Within r2SCAN meta-GGA, TiRh [#123] (+1.5% strain applied along the [001] axis) (remark: doubtful: the average over energy may be far from the value at the Fermi level itself, and can even change the other way) is found to have a DOS within ~0.2 eV of E<sub>F</sub> of 1.147 states/eV per atom.
MgHCl [#194] ((11-20) plane strained biaxially by +1.5%) was studied in DFT-LDA, where its hole effective mass (harmonic mean over directions) equals 0.733 m_0.
MgZn3STe3 [R3m] was studied in DFT-LDA, where its E<sub>form</sub> equals -0.44 eV per atom.
Within SOGGA11, tetragonal CaTiO<sub>3</sub> perovskite (-1.5% strain applied along the [110] axis) is found to have an E<sub>strained</sub> − E<sub>unstrained</sub> of 2.497 meV atom⁻¹ and a uniaxial tensile stress (negative in compression) of -3.958 GPa.
HgGeZn<sub>2</sub>Te<sub>4</sub> [#12] was studied in r2SCAN meta-GGA, where its volume equals 25.4 A^3/atom.
Within PET-OMAD-S (machine-learned potential), Zr<sub>6</sub>SiSb<sub>2</sub> [#189] (remark: without LO-TO splitting) is found to have a top zone-centre optical mode of 417 cm-1.
Within r2SCAN meta-GGA, Ag<sub>5</sub>SbO<sub>4</sub>Se [#129] is found to have a length of lattice vector a of 7.241 angstrom, a c of 7.262 angstrom, a D<sub>calc</sub> of 7.013 g cm⁻³ and a mean distance to the closest neighbouring atom of 2.170 angstrom.
Pd6CuAl2 [Fmmm] was studied in DFT (PBEsol) (remark: without LO-TO splitting), where its top zone-centre optical mode equals 319 cm-1.
A two-dimensional crystal of Sn<sub>2</sub>SeTe was studied in DFT (PBEsol) (remark: doubtful), where its electron effective mass equals 0.09 m_0.
ZnSbP [#156] was studied in TM, where its volume equals 19.1 A^3/atom.
Within DFT-LDA, KLaZr<sub>2</sub>O<sub>6</sub> [#38] (remark: doubtful: it includes the strain energy of another functional's geometry) is found to have an E<sub>form</sub> of -3.56 eV per atom.
Within mBEEF, Cu2GaAlTe2Se2 [C2] (remark: doubtful: it includes the strain energy of another functional's geometry) is found to have an E<sub>form</sub> of -0.48 eV per atom.
Cs<sub>3</sub>H<sub>2</sub>F [#164] was studied in PBEsol+D3, where its volume equals 28.2 A^3/atom.
Ni<sub>2</sub>AgCu<sub>5</sub> [#12] (+2% strain applied along the [001] axis) was studied in r2SCAN meta-GGA, where its calculated E<sub>g</sub> equals 0.00 eV.
Within mBEEF, Nb<sub>2</sub>TaAl [#123] is found to have a volume of 17.0 A^3/atom.
Within DFT (PBEsol), Mg<sub>2</sub>Hg<sub>2</sub>STe<sub>3</sub> [#160] is found to have an E<sub>form</sub> of -0.49 eV per atom.
Within PET-OMat-S (machine-learned potential), FeCoZn [#194] is found to have an E<sub>form</sub> of 0.06 eV per atom.
Within r2SCAN meta-GGA, Ag<sub>4</sub>InSn<sub>2</sub>Sb [#25] is found to have an E<sub>form</sub> of 0.11 eV per atom.
Sr<sub>3</sub>Ru<sub>2</sub>Se<sub>7</sub> [#139] was studied in MACE-MPA-0 (machine-learned potential) (remark: doubtful: it relaxed to a cell whose proportions differ from the given one's by over 8%), where its volume equals 24.6 A^3/atom.
Within HSE03, Zr2OsSi2 [C2/m] (on the lattice of Zr2FeSi2) is found to have a DOS within ~0.2 eV of E<sub>F</sub> of 0.297 states/eV per atom.
RbKCl2F12 [R-3] (+2% biaxial strain in the (11-20) plane) was studied in DFT (PBEsol), where its volume equals 15.4 A^3/atom.
Within DFT (PBEsol), Ti<sub>2</sub>TaCu<sub>3</sub> [#65] is found to have a DOS within ~0.2 eV of E<sub>F</sub> of 0.901 states/eV per atom.
Nb<sub>2</sub>MoO<sub>8</sub> [#35] ((001) plane strained biaxially by +1%) was studied in HSE06 hybrid DFT, where its calculated E<sub>g</sub> equals 2.57 eV.
Within r2SCAN meta-GGA, Nb2RhCo3 [R-3m] is found to have a volume of 13.2 A^3/atom.